{"compound": "tetragonal TiNbRh6In4", "space_group": "I4/mmm", "method": "WC", "remark": "doubtful: it includes the strain energy of another functional's geometry", "energy of mixing from TiRh3In2 and NbRh3In2 in the P4/mmm structure [meV/atom]": 23.18}